formula & system & functional & remark & result \\
\hline
free-standing (1̄01) slab of monoclinic (P21/c) Hf₀.₅Zr₀.₅O₂ with 5 cation layers & layered order with Hf and Zr each on every other plane, no surface passivation & r2SCAN+rVV10 & the same calculation in HSE06 missed its lab check; the k-mesh can miss a band edge & ionization energy from the bulk VBM at the surface with the higher vacuum level 7.10 eV; bulk-referenced ionization potential on the side with the lower vacuum level 7.06 eV \\
a free-standing (001) film of 6 cation layers cut from polar orthorhombic (Pca21) ZrO2 & polar axis c, with 4 H2O taken up on each face and 1 × (H⁺ taken off on the positive face and H⁺ added on the negative face) per 27 Å² cell & HSE06 on r2SCAN+rVV10 geometries & not checked against measurements; some molecules are loosely bound and turn easily; sensitive to the arrangement of H; the k-mesh can miss a band edge & IE (positive polar face) 7.36 eV; ionisation potential at the negatively polarised face 7.48 eV; P+ surface electron affinity 1.85 eV; electron affinity E_vac − E_C on the side with negative bound polarization charge 1.96 eV; calculated energy band gap (counting any surface states) 5.52 eV \\
a free-standing (001) film of 6 cation layers cut from tetragonal (P42/nmc) HfO2 & indexed on a 3.6 × 3.6 × 5.2 Å cell, at +3% biaxial strain, bare, held to its symmetry & HSE06 on r2SCAN+rVV10 geometries & not checked against measurements; keeps its phase only while its symmetry is held; the k-mesh can miss a band edge & average ionization potential of the two surfaces 8.01 eV; E_ea averaged over the two sides 2.92 eV; calculated energy band gap (counting any surface states) 5.08 eV \\